We ran DFT (r2SCAN) on SnGe2SiO8 (P2/m) and found that its average electron effective mass is 0.29 m₀.